Computed values

1. CaSn₂P₂ (P6₃/mmc, No. 194): r²SCAN+rVV10 D_calc 3.93 g/cm³, energy above the convex hull of competing phases 58 meV/atom, E_coh per atom 3.80 eV per atom
2. K₆CdTe₄ (P6₃mc, No. 186): r²SCAN+rVV10 D_calc 3.29 g/cm³, energy above the convex hull of competing phases -29 meV/atom, E_coh per atom 2.69 eV per atom
3. Sb2TeS2 (R3m): r²SCAN+rVV10 D_calc 5.36 g/cm³, energy above the convex hull of competing phases 45 meV/atom, E_coh per atom 3.04 eV per atom
4. Zr₃TeCl₇ (P3m1, No. 156): r²SCAN+rVV10 D_calc 3.51 g/cm³, energy above the convex hull of competing phases 5 meV/atom, E_coh per atom 4.62 eV per atom
5. orthorhombic perovskite CaVO₃: r2SCAN D_calc 4.33 g/cm³, energy above the convex hull of competing phases -14 meV/atom, E_coh per atom 6.08 eV per atom; vs lab value: density 4.291 g/cm³ (perovskite type, X-ray cell volume)
6. ordered Mg₀.₂Hg₀.₄Cd₀.₄Te (C2, No. 5): r2SCAN D_calc 6.11 g/cm³, energy above the convex hull of competing phases 8 meV/atom, E_coh per atom 2.12 eV per atom
7. Cu2MgIn2S5 (Cm): r2SCAN D_calc 4.18 g/cm³, energy above the convex hull of competing phases 23 meV/atom, E_coh per atom 3.73 eV per atom
8. HgGa2Te2 (R-3m): vdW-DF3-opt2 D_calc 6.15 g/cm³
9. MnFe₁₄Al (Cmmm, No. 65): r2SCAN D_calc 7.50 g/cm³, energy above the convex hull of competing phases 37 meV/atom, E_coh per atom 4.52 eV per atom, N(E_F) 0.69 per eV per atom
10. Gd₃Si₂O₈Br (Ima2, No. 46): r2SCAN D_calc 6.16 g/cm³, energy above the convex hull of competing phases 0 meV/atom, E_coh per atom 6.63 eV per atom
11. orthorhombic CaZrO₃ (Pnma, No. 62): r²SCAN+U D_calc 4.62 g/cm³; vs lab value: density 4.621 g/cm³ (perovskite type, X-ray cell volume)
12. MnFe₃Al₄ (P4/mmm, No. 123): r2SCAN D_calc 5.25 g/cm³, energy above the convex hull of competing phases -9 meV/atom, E_coh per atom 4.23 eV per atom, N(E_F) 0.36 per eV per atom